Simulation summary

Calculations on In substituting for Si (In_Si) (5-fold site) in SrCuSi3 in I4mm (substitution level 1/27) with optB88-vdW (remark: doubtful: it includes the strain energy of another functional's geometry) yield a ΔE_sub of 0.3 eV.
Calculations on Ru substituting for In (Ru_In) in InBi in P4/nmm (substitution level 1/16) with HSE (remark: doubtful) yield a ΔE_sub of 1.3 eV.
Calculations on Fe substituting for Mo (Fe_Mo) in W2MoSe2Te4 in P-6m2 (substitution level 1/4) with rVV10 yield a ΔE_sub of 2.0 eV.
Calculations on Hf substituting for Ti (Hf_Ti) in Ti2IrRhNi2Al2 in P-4m2 (substitution level 1/8) with r²SCAN yield a ΔE_sub of 0.1 eV.
Calculations on Cu substituting for Au (Cu_Au) (12-fold site) in MgAu5Al in P4/mmm (substitution level 1/20) with r2SCAN+SOC yield a ΔE_sub of 0.4 eV.
With r²SCAN, we obtain for C substituting for N (C_N) in Y4N3 in Pm-3m (substitution level 1/24) (remark: doubtful) a ΔE_sub of 2.6 eV.
With GGA-PBEsol, we obtain for In substituting for Sb (In_Sb) in CaPt5Sb in P-1 (substitution level 1/6) a ΔE_sub of 0.3 eV.
Calculations on Hf substituting for La in LaTa2N4 in Cmcm (1 in 6) with GGA-PBEsol yield a ΔE_sub of 0.6 eV.
With SOGGA, we obtain for V substituting for Hg in stannite Cu2HgGeS4 in I-42m (1 in 5) (remark: doubtful: it includes the strain energy of another functional's geometry) a ΔE_sub of -0.1 eV.
With WC, we obtain for Bi substituting for Ge (Bi_Ge) (next to 4 Si) in SiGe in P-4m2 (substitution level 1/32) (remark: doubtful: it includes the strain energy of another functional's geometry) a ΔE_sub of 1.3 eV.
Calculations on Ti substituting for V in VIr3 in Pm-3m (1 in 8) with rev-vdW-DF2 (remark: doubtful: it includes the strain energy of another functional's geometry) yield a ΔE_sub of -1.1 eV.
Calculations on Ba substituting for Cs (Ba_Cs) in CsGdS2 in R-3m (substitution level 1/7) with MACE-MPA-0 (machine-learned potential) yield a ΔE_sub of -0.7 eV.
With LDA, we obtain for Hf substituting for Cu (Hf_Cu) in CuPN2 in I-42d (substitution level 1/10) (remark: doubtful: it includes the strain energy of another functional's geometry) a ΔE_sub of 2.5 eV.
With GGA-PBEsol, we obtain for Sb substituting for Sn (Sb_Sn) in Sc6AlSn in P4/mmm (substitution level 1/4) a ΔE_sub of -0.2 eV.
With HSE, we obtain for O substituting for N (O_N) (next to 3 Hf and 3 Zr) in Hf3ZrC3N in Cm (substitution level 1/6) a ΔE_sub of -1.7 eV.
With GGA-PBEsol, we obtain for Al substituting for In (Al_In) (site 1 of 2) in Ag2In in P-62m (substitution level 1/9) a ΔE_sub of -0.2 eV.